compound	symmetry	case	measured	method	remark	result
monoclinic Pb2GeS4	P21/c, #14	-	-	DFT-r2SCAN	-	magnetic moment 0.00 μB/atom
ilmenite BiNaO3	R-3, #148	(0001)-oriented surface	-	band alignment in G0W0 (on r2SCAN's bands)	-	ionisation energy by G0W0 7.08 eV; electron affinity by G0W0 4.04 eV; barrier for holes from InP by G0W0 at the most stable face 1.09 eV; limiting barrier from InP by G0W0 0.50 eV; barrier for electrons from InP by G0W0 at the most stable face 0.50 eV
tetragonal ZrSiS	P4/nmm, #129	-	density 4.96 g/cm³ (tetragonal, calculated from X-ray cell)	DFT-PBEsol	-	density 5.06 g/cm³; energy above competing phases -125 meV/atom; states at Fermi level 0.15 per eV per atom
cubic ordered In1.5Al0.5O3	Ia-3, #206	-	-	DFT-r2SCAN	-	mean surface energy of the equilibrium shape 1.01 J/m²; share of the equilibrium shape on its main form of face 96 %; flatness of the equilibrium shape 1; elongation of the equilibrium shape 1; sphericity of the equilibrium shape 0.86; formation energy of a 5 nm particle -2.041 eV per atom
stannite-type ZnCu2SiTe4	-	fluorine interstitial	-	the study of a defect (r2SCAN+rVV10, against HSE06's band edges)	-	defect's formation energy in mid-gap, under the growth that favours it 1.32 eV; interstitial's formation energy in mid-gap, from its element -2.92 eV
Eu3V2O7	I4/mmm	-	-	DFT-r2SCAN	the magnetic order is undecided	largest atomic moment 6.62 μB; magnetisation 0.54 T; size of the spin polarisation at Fermi level 21 %; lead of parallel spins over the best other order -6 meV per magnetic atom
monoclinic BiTmSr2O6	P21/c, #14	-	-	DFT-r2SCAN	4f moments left out	magnetic moment 0.00 μB/atom
orthorhombic perovskite UBaO3	-	-	UBaO3 (perovskite type): density 8.324 g/cm³ (X-ray cell volume)	r2SCAN+rVV10	-	density 8.23 g/cm³; energy above competing phases -27 meV/atom; cohesive energy 6.80 eV/atom